1. InBi (space group #87): LDA near-Fermi-level density of states (DOS, window half-width ≈ 0.4 eV) 0.496 states/eV per atom